| Compound | Space group | Functional | Result |
|---|---|---|---|
| MnK2Cl4Br2 | I4/mmm | RS-DDH | magnetic moment 0.33 Bohr magnetons per atom |
| Al3GaPAsSb2 | Amm2 | SevenNet-0 (machine-learned potential) | average volume per atom 25.8 Å³ per atom |
| Bi2Zn2KRb | P-3m1 | PET-OMat-S (machine-learned potential) | lowest zone-centre optic mode frequency (negative when imaginary) 25.69 cm^-1 |
| InGa3P2As2 | P3m1 | r2SCAN meta-GGA | lowest zone-centre optic mode frequency (negative when imaginary) 48.75 cm^-1 |